- Cs4Rb4ZnHgBi4 [C2/m]: LDA (remark: doubtful: the gap is so narrow that the bands may be inverted) hole conductivity effective mass (directional harmonic mean) 1.145 m_e
- PtCaSb [Pnma, #62]: optB86b-vdW electronic density of states near the Fermi level (within about 0.4 eV) 0.390 states/eV per atom
- NiCoFe2 [Cm, #8], neutral Fe antisite on the Ni site (FeNi), 36-atom supercell, referenced to the pure elements: r²SCAN+rVV10 (remark: doubtful: it includes the strain energy of another functional's geometry) ΔE_f -0.17 eV
- Al3NiCoW3 [P-62c, #190]: r²SCAN electronic density of states near the Fermi level (within about 0.4 eV) 0.739 states/eV per atom, energy of mixing ΔE_mix (reference states: W3Co2Al3 and W3Ni2Al3, both in space group P-62m) 4.889 meV per atom
- Pt2Nb3Ti3 [R32, #155]: GGA-PBEsol average volume per atom 16.1 Å3/atom
- AlB2-type VB2 [P6/mmm], (10-11) surface, 3.9 Å film: mBEEF calculated energy gap 0.00 eV [measured: bulk VB2 (P6/mmm): band gap 0 eV (a metal, no gap)]
- LiSnAs [R-3m], neutral Sn-on-As antisite, 24-atom cell, from the pure elements: WC (remark: doubtful: it includes the strain energy of another functional's geometry) ΔE_f 0.90 eV
- ordered Cd0.4Zn0.6S0.8Se0.2(010) slab [Imm2, #44], slab thickness = 7.9 Å: GGA-PBEsol electron affinity χ 4.03 eV